Calculations on CdBiSb (#1) with r²SCAN+rVV10 yield a unscreened plasma energy of free electrons of 5.47 eV, a least unscreened plasma energy over polarisations of 4.91 eV, a lowest plasmon of 12.52 eV, a plasmonic quality −ε1/ε2 at 633 nm of 0.78, a sunlight absorbed by an opaque piece of 25 % and a daylight through a 10 nm film of 15 %.